Calculated properties

When monoclinic zirconium titanium nitride Zr₂TiN₂ in No. 12 is calculated with optPBE-vdW, the density of states within about 0.4 eV of the Fermi level is 0.454 states/eV per atom.